{"formula": "gas-phase dissociative ionization e⁻ + InCl(OtBu) → In(OtBu)⁺ + Cl + 2 e⁻", "xc": "r2SCAN-D4//ωB97X-D3(BJ)", "remark": "not checked against measurements", "thermochemical reaction threshold ΔE(0 K) [eV]": 10.33}
{"formula": "amorphous In-Ga-Zn-O (In:Ga:Zn = 4:2:3)", "case": "O atom (neighbours Zn at 1.98 Å (which has 4 O), Zn at 2.03 Å (4 O), In at 2.15 Å (5 O), In at 2.28 Å (4 O); 2.82 Å from the defect) at an O vacancy (charge 0; the missing O was bonded to 2 In and 2 Zn; nearest metals In at 2.1 Å, Zn at 2.1 Å, Zn at 2.6 Å, In at 3.2 Å and In at 3.5 Å)", "xc": "r2SCAN with a full core hole", "remark": "such values missed their lab check; a learned potential made the glass; it may ionize in a larger cell; includes a lasting rearrangement of the glass", "O K-edge onset energy relative to that of the same atom in the defect-free cell [eV]": -0.32, "centre-of-gravity shift of the O K-edge absorption spectrum with respect to the same atom in the defect-free cell [eV]": -0.20}